First-principles data

The carbon-oxygen complex with each atom occupying its own nickel vacancy in an off-centre position in nickel monoaluminide in Pm$\bar{3}$m (CsCl type structure, 108-site supercell, 5.20 Å apart, on lattice sites 4.96 Å apart, sharing no host neighbours, C beside 1 Ni and 4 Al, O beside 4 Al and 1 Ni) was studied in r2SCAN, where its change in the relaxation volume on pairing equals 0.0 Å³, its largest displacement of a host atom equals 0.29 Å, its Bader charge of C equals -2.42 e, its shortest C-Ni distance equals 1.95 Å, its displacement of C off the lattice site equals 1.12 Å and its Bader charge of O equals -1.71 e.